second transition state in the aqueous cleavage of the Ge-O bond of Ge(GeH3)(OH)2-OGeH3 (a cluster model of germanium's native oxide) by HF with H3O⁺, 3 further explicit waters, etchant at 1 mol/L, its parts already together, associative path; at this point: H transfer by ωB97M-V/SMD//B3LYP-D4 -> Wiberg bond order between the central Ge and the leaving O 0.29, central Ge atomic charge (IAO) 1.36 e, q_IAO(leaving O) -0.81 e
the second transition state in the aqueous cleavage of the Ge-O bond of Ge(OH)3-OGe(OH)3 (a cluster model of GeO2) by OH⁻, 1 further explicit water, etchant at 1 mol/L, associative path; at this point: Ge-O breaks by ωB97M-V/SMD//B3LYP-D4 -> Wiberg bond order between the central Ge and the leaving O 0.14, central Ge atomic charge (IAO) 1.75 e, q_IAO(leaving O) -1.01 e
Ge(OH)₃-OGe(OH)₃ + H2O (aq), TS3 of Ge-O cleavage, GeO₂ cluster model, 2 further explicit waters, in pure water, associative path; at this point: Ge-O breaks and 2 H transfers by ωB97M-V/SMD//B3LYP-D4 -> Wiberg bond order between the central Ge and the leaving O 0.50, central Ge atomic charge (IAO) 1.72 e, q_IAO(leaving O) -0.94 e
first intermediate in the aqueous cleavage of the Ge-O bond of Ge(OH)3-OGe(OH)3 (a cluster model of GeO2) by oxalic acid, 3 further explicit waters, etchant at 1 mol/L, associative path; at this point: adduct by ωB97M-V/SMD//B3LYP-D4 -> Wiberg bond order between the central Ge and the leaving O 0.69, central Ge atomic charge (IAO) 1.74 e, q_IAO(leaving O) -0.93 e